Crystal  Case  Theory  Remark  Result
gaseous BCl3(PH3)  name: trichloro(phosphine)boron  ωB97M-V//ωB97X-D3(BJ)  DFT may falsely share the charge between the ion's pieces  energy change of the cation on relaxation from the neutral geometry (cation consists of weakly bound fragments) -0.98 eV
gaseous Cu(OMe)2  name: dimethoxocopper  ωB97M-V//ωB97X-D3(BJ)  a ground state's spin is unsure; spin-contaminated  positive-ion energy change on relaxing from the neutral's geometry -0.16 eV